Simulation summary

formula  symmetry  functional  result
Cu8HfMg3  P3m1, No. 156  r²SCAN  ⟨V_Bader⟩(Mg) 6.0 Å³; ⟨V_Bader⟩(Hf) 15.9 Å³; ⟨V_Bader⟩(Cu) 16.9 Å³
Au2TiHf  P4mm, No. 99  r²SCAN  ⟨V_Bader⟩(Hf) 16.8 Å³; ⟨V_Bader⟩(Ti) 12.2 Å³; ⟨V_Bader⟩(Au) 21.7 Å³